First-principles data

Crystal	Case	Theory	Remark	¹¹⁵In nuclear quadrupole coupling constant (C_Q) [MHz]
amorphous InGaZnO4 (cooled at 3 K/ps)	In atom (bonded to 5 O; 2.57 Å from the defect) at an O vacancy (charge +2; the missing O was bonded to 2 In and 1 Ga; nearest metals In at 2.5 Å, In at 2.6 Å, Ga at 2.6 Å, Ga at 3.2 Å and Zn at 3.2 Å)	HSE06 on r²SCAN geometries	such values missed their lab check, which had only other elements; a learned potential made the glass; the sign means little, as η is near 1	279